a free-standing (-111) film of 5 cation layers cut from monoclinic (P21/c) Hf0.5Zr0.5O2, Hf and Zr in alternate planes, with 2 H2O taken up on each face per 44 Å² cell by r²SCAN on r²SCAN+rVV10 geometries (remark: not checked against measurements) → energy relative to the bulk monoclinic (P21/c) phase and free H2O at 0 K 58.0 meV per cation
a free-standing (-101) film of 8 cation layers cut from monoclinic (P21/c) ZrO2, with 2 H2O taken up on each face per 35 Å² cell by r²SCAN on r²SCAN+rVV10 geometries (remark: not checked against measurements) → energy relative to the bulk monoclinic (P21/c) phase and free H2O at 0 K 31.4 meV per cation
a free-standing (-111) film of 8 cation layers cut from monoclinic (P21/c) HfO2, with 4 H2O taken up on each face per 44 Å² cell by r²SCAN on r²SCAN+rVV10 geometries (remark: not checked against measurements) → energy relative to the bulk monoclinic (P21/c) phase and free H2O at 0 K -72.8 meV per cation